Computed values

PBEsol predicts that a Ge substitutional on Si (site 1 of 2) in PtPdSi2 (space group #11) (under -3% of biaxial strain in the (010) plane (on the ordered crystal's own axes), 1 in 16) has a density of states within about 0.4 eV of the Fermi level of 0.230 states/eV per atom.